Simulation summary

DD-RSH-CAM predicts that C4H4N8 (space group P21/c) (under 1.5 GPa pressure) has a calculated lowest direct bandgap of 4.919 eV.
r2SCAN meta-GGA gives Ti4Al3 (space group P6/mmm) ([11-20] axis strained by +2%, remaining dimensions unchanged) a density of states N(E) averaged over approximately E_F ± 0.2 eV of 0.545 states/eV per atom, a strain energy of 5.307 meV per atom and a longitudinal stress in uniaxial tension (+) or compression (−) of 5.098 GPa.
SCAN+rVV10 gives VAl2Mo2C5 (space group R3m) a calculated electronic band gap of 0.00 eV.
PET-MAD-S 1.6 (machine-learned potential) predicts that In3GaAs4 (space group Amm2) ((001)-plane biaxial strain: +3%) has a strain energy of 13.89 meV per atom and a mean in-plane stress (negative in compression) of 2.561 GPa.
r2SCAN meta-GGA predicts that ScLiIn2 (space group P4/mmm) has a density of states N(E) averaged over approximately E_F ± 0.2 eV of 0.375 states/eV per atom and an average Fermi velocity of 6.685 10⁵ m/s.
EV93 gives Cs2SiS3 (space group C2/m) (+3% uniaxial strain along [100]) (remark: doubtful) a hole effective mass (harmonic mean over directions) of 2.971 m0.
rVV10 gives C5H6N2O5 (space group P-1) ((001)-plane biaxial strain: +1.2%) a hole effective mass (harmonic mean over directions) of 2.165 m0, a strain energy of 0.225 meV per atom and a mean in-plane stress (negative in compression) of 0.338 GPa.
DFT (PBEsol) gives TaNbC2 (space group P-6m2) (remark: without LO-TO splitting) a highest-frequency Γ mode without LO–TO splitting of 745 cm^-1.
r²SCAN+SOC predicts that Ba2HfO4 (space group I4/mmm) has a calculated lowest direct bandgap of 3.977 eV.
PBEsol+DMFT predicts that L12 NbAl3 has a maximum PM-phase persistent d-shell moment of 0.117 μB, a largest unscreened (instantaneous) d-shell local moment of 1.704 μB and a quasiparticle mass enhancement of 1.070.
In the lab, unstrained PbZrO3 (Pbam) shows a refractive index of 2.16 (at 589 nm, least principal value). DFT (PBEsol) gives PbZrO3 (space group R-3c) (+4.5% shear strain between [1-100] and [0001]) a photon energy at which the absorption coefficient reaches 10 μm⁻¹ of 3.381 eV, a reflectance at 589 nm of 22.96 %, a refractive index n (λ = 589 nm) of 2.840, an extinction coefficient at 589 nm of 0.000, a refractive index n (λ = 193 nm) of 2.402 and an extinction coefficient at 193 nm of 2.288.
HSE06 hybrid DFT predicts that Sr2OTe (space group P4/nmm) has a photon energy at which the absorption coefficient reaches 10 μm⁻¹ of 3.853 eV, a reflectance at 589 nm of 15.00 %, a refractive index n (λ = 589 nm) of 2.264, an extinction coefficient at 589 nm of 0.000, a refractive index n (λ = 193 nm) of 2.217 and an extinction coefficient at 193 nm of 1.762.
r²SCAN+rVV10 gives Nb2Mo2Cr6CoNi (space group P2/m) a cell volume per atom of 12.9 A^3/atom.
Experiment gives MgS (Fm-3m) a formation enthalpy of -346 kJ/mol (298.15 K). r2SCAN meta-GGA gives MgS (space group P63mc) (input structure in space group P63mc) an E_form of -1.65 eV per atom.
LAK predicts that MgTiCdGa (space group Pmmm) ((010)-plane biaxial strain: -1.5%) has a density of states N(E) averaged over approximately E_F ± 0.2 eV of 0.446 states/eV per atom and an average Fermi velocity of 4.567 10⁵ m/s.
HSE06 hybrid DFT gives TiNb2Pb (space group P42/mmc) an E_form of -0.05 eV per atom.